Simulation summary

| Compound | Symmetry | Theory | Volume [Å³/atom] |
|---|---|---|---|
| cubic MgInGe | F4̄3m, no. 216 | GGA-PBEsol | 24 |